M08-HX gives half-Heusler HfRhAs a calculated smallest direct gap of 3.248 eV.